{"compound": "IrYH₆", "space_group": "#166", "method": "PBEsol", "formation energy from the elements [eV atom⁻¹]": -0.51}
{"compound": "C6HF5O", "space_group": "Cc", "system": "-2% uniaxial strain along [100]", "method": "r²SCAN+D3(BJ)", "remark": "doubtful", "directionally averaged hole effective mass (harmonic mean) [m0]": 7.049}